{"compound": "bare monoclinic ZrO2(-111)", "system": "recoil ejection of O from the surface, kick 25° from the outward normal at a random open azimuth to the O atom, which has 2 O-Zr bonds to the surface and is outermost, 1.33 nm² cell at 0 K, one trajectory after a recoil of 13.18 eV", "method": "r²SCAN molecular dynamics", "E_kin,⊥ of the O atom at 5.11 fs [eV]": 9.16, "E_kin,⊥ of the O atom at 9.92 fs [eV]": 6.69, "E_kin,⊥ of the O atom at 16.31 fs [eV]": 4.35, "E_kin,⊥ of the O atom at 23.44 fs [eV]": 2.98, "E_kin,⊥ of the O atom at 32.38 fs [eV]": 1.96, "E_kin,⊥ of the O atom at 44.7 fs [eV]": 1.25}